Calculated properties

| compound | symmetry | case | method | remark | result | measured |
|---|---|---|---|---|---|---|
| LiNCO | R3m | - | DFT (PBEsol) | without LO-TO splitting | highest phonon wavenumber at q = 0 (without LO–TO splitting) 2288 cm-1 | - |
| Ta₅NbRu₆ | C2/m | at 2 GPa | DFT (PBEsol) | - | DOS near EF (about ±0.4 eV) 0.849 states/eV per atom | - |
| WZ AlAs | - | on the lattice of GaAs | PET-MAD-S 1.6+D3(BJ) (machine-learned potential) | - | G_VRH 40.14 GPa; VRH Young's modulus 101.8 GPa; C11 133.8 GPa; C12 50.93 GPa; C13 34.12 GPa; C33 154.3 GPa | unstrained AlAs (F-43m): shear modulus 44 GPa, Young's modulus 116 GPa |
| CoNiGe | P3m1 | - | WC | - | magnetization M 0.1 μB per atom | - |
| Mn₃SO₆ | R3̄ | - | CHGNet 0.3.0 (machine-learned potential) | not the ground state | C44 41.75 GPa; Poisson's ratio from the Hill-averaged bulk and shear moduli 0.402; polycrystalline longitudinal sound velocity 7.769 km/s; S-wave velocity of the polycrystalline material 3.140 km/s; Debye temperature from elastic constants 475.3 K | - |
| InAlN₂O₈ | C2 | - | revPBE | doubtful | hole effective mass mh* harmonically averaged over directions 4.408 mₑ | - |
| SnSiGe₂ | P3m1 | +1% biaxial strain in the (0001) plane | DFT (PBE) | - | strain perpendicular to the (0001) plane -0.315 % | - |
| NaFe4Sb12 | Im-3 | +3% biaxial strain in the (001) plane | DFT (PBE) | - | D_calc 6.939 g/cm3; average nearest-neighbor distance ⟨dNN⟩ 2.636 Å; d_min(Sb–first shell) 2.554 Å; longest Sb–X distance (X = first-shell neighbor) 2.627 Å; strain perpendicular to the (001) plane -1.205 % | - |
| W₃MoSi₈ | C2/m | - | DFT (PBEsol) | - | unit cell dimension a 9.036 Å; b-axis length 9.055 Å; unit-cell parameter c 4.518 Å; D_calc 9.035 g/cm3; average nearest-neighbor distance ⟨dNN⟩ 2.593 Å; cell angle beta (conventional cell) 119.9 ° | - |
| Sn₄STe₇ | Pm | - | rev-vdW-DF2 | - | DOS near EF (about ±0.4 eV) 0.414 states/eV per atom | - |
| MnFeCo₂ | P4/mmm | - | DFT (PBE) | - | lowest zone-centre optic mode frequency (negative when imaginary) 198.0 cm-1 | - |
| TiSiC₂ | P3m1 | - | PET-MAD-S 1.6 (machine-learned potential) | - | G_VRH 105.9 GPa; VRH Young's modulus 266.3 GPa; C11 356.5 GPa; C12 104.0 GPa; C13 86.85 GPa; C33 379.9 GPa | - |